DFT results

body-centered cubic Mo (110)/cubic ScPd₃ (110) stack
functional: r2SCAN+rVV10
work of separation: 4.04 J/m²
shortest distance across: 2.56 Å
contact potential: 0.0327 eV

tetragonal ZnGeP₂ (100)/cubic BaO (100) stack
functional: r2SCAN+rVV10
work of separation: 1.08 J/m²
shortest distance across: 1.83 Å
interface dipole: 2.80 eV

body-centered cubic Li (110)/cubic Cu₃Au (110) stack
functional: r2SCAN+rVV10
work of separation: 2.36 J/m²
shortest distance across: 2.45 Å
contact potential: -1.53 eV

Ag (111) on a Sr-terminated SrZrO₃ (010) (orthorhombic perovskite structure) substrate
functional: r2SCAN+rVV10
remark: this method failed a lab check: a work of adhesion's change between two substrates
work of separation: 0.710 J/m²
work of adhesion (at most twice the metal's surface energy): 0.715 J/m²
contact angle: 115 degrees

Cr(110) on Ga2O3(0001) (corundum structure)
functional: r2SCAN+rVV10
remark: this method failed a lab check: a work of adhesion's change between two substrates
work of separation: 1.84 J/m²
work of adhesion (at most twice the metal's surface energy): 1.84 J/m²
contact angle: 114 degrees

face-centered cubic Ac (100)/palmierite-type Ba₃P₂O₈ (0001) stack
functional: r2SCAN+rVV10
remark: this method failed a lab check: work of separation
work of separation: 0.393 J/m²

orthorhombic Ca₂Si (100)/anti-K2NiF4-type Ca₄Bi₂O (001) stack
functional: r2SCAN+rVV10
work of separation: 1.06 J/m²
shortest distance across: 2.99 Å
interface dipole: -1.53 eV

P-3m1 ZrS2(0001) on Fm-3m PbTe(100)
functional: r2SCAN+rVV10
work of separation: 0.343 J/m²
shortest distance across: 3.45 Å
interface dipole: 0.663 eV

Pnma ZrPtGe(001) on Fm-3m HfN(100)
functional: r2SCAN+rVV10
work of separation: 2.73 J/m²
shortest distance across: 2.14 Å
contact potential: 2.57 eV

body-centered cubic Na (100)/tetragonal Nb₄N₅ (001) stack
functional: r2SCAN+rVV10
work of separation: 0.928 J/m²
shortest distance across: 2.27 Å
contact potential: -0.390 eV

I4/mcm CuAl2(101) on P-6m2 WC(10-11)
functional: r2SCAN+rVV10
work of separation: 3.47 J/m²
shortest distance across: 2.06 Å
contact potential: 0.462 eV

tetragonal CoPt (001)/orthorhombic GeAsSe (001) stack
functional: r2SCAN+rVV10
remark: this method failed a lab check: work of separation
work of separation: 2.14 J/m²

P21/m PbTi3O7(001) on Fm-3m CaF2(111)
functional: r2SCAN+rVV10
work of separation: 1.13 J/m²
shortest distance across: 2.02 Å
interface dipole: 0.894 eV

hexagonal Nb₃Te₄ (101̄0)/orthorhombic ScAlO₃ (001) stack
functional: r2SCAN+rVV10
remark: this method failed a lab check: work of separation
work of separation: 1.22 J/m²

I4/mmm NbPd3(112) on P-3m1 BaMg2Sb2(0001)
functional: r2SCAN+rVV10
remark: this method failed a lab check: work of separation
work of separation: 1.85 J/m²

rhombohedral PdCoO₂ (011̄2)/cubic Fe (110) stack
functional: r2SCAN+rVV10
work of separation: 3.36 J/m²
shortest distance across: 2.01 Å
contact potential: 0.0685 eV